| Compound | System | Method | Remark | Reaction energy from total electronic energies [eV] | Gibbs free energy change at 200 °C for gaseous reactants and products each at 1 bar [eV] | Gibbs free energy change at 300 °C for gaseous reactants and products each at 1 bar [eV] | Gibbs free energy change at 400 °C for gaseous reactants and products each at 1 bar [eV] |
|---|---|---|---|---|---|---|---|
| formation of solid TiSi2 from TiI4(g) and 6 SiH3Cl(g) with release of SiI4(g), 3 SiH2Cl2(g) and 6 H2(g) | - | r²SCAN+rVV10//rev-vdW-DF2 | this method missed its lab check, putting depositions too far uphill | -0.27 | -1.64 | -1.89 | -2.15 |
| reaction 5 Ti(CH3)2Cp2(g) + 6 Si2Cl6(g) + 20 H2(g) → Ti5Si3(s) + 9 SiCl4(g) + 30 C2H4(g) | - | RPBE//rev-vdW-DF2 | this method missed its lab check, putting depositions too far uphill | -0.58 | -7.31 | -9.13 | -10.84 |
| reaction 2/3 Al(CH3)3(g) + MoO2I2(g) → Mo(s) + 2/3 AlI3(g) + 2 CO(g) + 3 H2(g) | - | RPBE//rev-vdW-DF2 | this method missed its lab check, putting depositions too far uphill | 3.07 | 0.22 | -0.26 | -0.74 |
| reaction Ru(dmpd)2(g) + 7/9 O3(g) → Ru(s) + 11/6 Hdmpd(g) + 7/6 CO2(g) | Hdmpd: 2,4-dimethyl-1,3-pentadiene, dmpd: 2,4-dimethylpentadienyl | RPBE//rev-vdW-DF2 | this method missed its lab check, putting depositions too far uphill | -7.25 | -8.49 | -8.76 | -9.02 |
| the reaction PtF6(g) + 3 H2O(g) → Pt(s) + 3/2 O2(g) + 6 HF(g) | - | rev-vdW-DF2 | this method missed its lab check, putting depositions too far uphill | -1.30 | -3.74 | -4.21 | -4.68 |
| reaction Ni(acac)2(g) → Ni(s) + 5/2 C2H4(g) + 4 CO(g) + CH4(g) | acac: acetylacetonate | RPBE//rev-vdW-DF2 | this method missed its lab check, putting depositions too far uphill | 4.08 | -1.37 | -2.39 | -3.40 |
| reaction Cu(P(CH3)3)Cp(g) + 17/2 H2O2(g) → Cu(s) + P(CH3)3(g) + CO2(g) + 4 CO(g) + 11 H2O(g) | - | rev-vdW-DF2 | this method missed its lab check, putting depositions too far uphill | -22.61 | -28.18 | -29.25 | -30.30 |
| reaction Zr(N(CH3)2)3Cp(g) + 4 SiH3Cl(g) → ZrSi2(s) + CpH(g) + 3 CH3NCH2(g) + 2 SiCl2(g) + 7 H2(g) | - | r²SCAN+rVV10//rev-vdW-DF2 | this method missed its lab check, putting depositions too far uphill | 7.72 | 1.99 | 0.95 | -0.09 |